Calculated properties

Within r²SCAN+rVV10, TlNpS₂F (P2₁/m, #11) is found to have a formation energy relative to the convex hull of 101 meV per atom, a cohesive energy per atom of 4.79 eV per atom and a crystallographic density D_x of 6.76 g/cm3.